{"compound": "the reaction Ir(acac)(CO)2* → Ir(CO)2* + acac* on Ir(211) precovered with 7.7 NH per nm²", "system": "1.82 nm² cell, acac: acetylacetonate", "method": "rev-vdW-DF2", "length of the breaking Ir-O bond in the transition state [Å]": 2.94, "magnitude of the imaginary frequency at the transition state in the rigid-slab approximation [cm⁻¹]": 56, "net Bader charge of the adsorbate at the transition state [e]": -1.02, "zero-point energy correction to the forward activation energy [eV]": -0.01}